{"compound": "ordered Hf₀.₂Zr₀.₈O₂", "space_group": "I4/mmm", "system": "-1.5% equibiaxial strain in (001)", "method": "SCAN", "conduction-band effective mass [m_e]": 0.78}